First-principles data

compound, case, functional, remark, result
bare W(110) slab, "bis(cyclopentadienyl)dihydridomolybdenum adsorbed on a full inhibitor layer of aniline (bound by aniline → C6H6N* + ½ H2; 2.7 per nm²), less one molecule per cell,, 1.48 nm² cell", transition-state theory on r2SCAN+rVV10, not checked against measurements; with estimated vibrations, "activation energy of non-dissociative desorption at 250 °C (Arrhenius) 1.94 eV; log10 of the pre-exponential for desorption of the adsorbed molecule without reaction, in s⁻¹, at 250 °C 17.9; log10(k_des/s⁻¹) for molecular desorption at 150 °C -5.2; log10(k_des/s⁻¹) for molecular desorption at 250 °C -0.8; log10(k_des/s⁻¹) for molecular desorption at 350 °C 2.2"
amorphous Al2O3 surface bearing 7.2 OH groups per nm², "H2O adsorbed on a full inhibitor layer of butylphosphonic acid (bound by BuPO3H2 + OH* → PC4H10O3* + H2O; 5.4 per nm²), 1.11 nm² cell", r2SCAN+rVV10, this method missed its lab check on layers' densities and losses; one patch of a glass that a learned potential made; the reference surface relaxed to a lower form; the slab has a lower form, "adsorption energy for molecular (undissociated) adsorption, negative if favourable -0.44 eV"
bare Ru(0001) slab, "reaction AlH3(NMe3) → AlH2(NMe3)* + H* (AlH3(NMe3) = trihydrido(trimethylamine)aluminium) at a full inhibitor layer of butanethiol (bound by BuSH → C4H9S* + ½ H2; 5.7 per nm²), less one molecule per cell,, 1.57 nm² cell, gas at 10 Pa", transition-state theory on optB88-vdW//r2SCAN+rVV10, "not checked against measurements; from a constrained structure, not a true saddle; other bonds change too; the top may be a constrained point on the way into the layer; with estimated vibrations", log10 of the forward rate constant from the adsorbed state (s⁻¹) at 250 °C 8.5
"clean CoSi2(111) whose top three atomic planes are Si, Co and Si, in that order", "inhibitor layer of aniline (bound by aniline → C6H6N* + H*), 1.10 nm² cell", rev-vdW-DF2//r2SCAN+rVV10, r2SCAN+rVV10 missed its lab check on layers' densities and losses, reaction energy per molecule for raising the grafting density from 0 to 0.9 nm⁻² -1.45 eV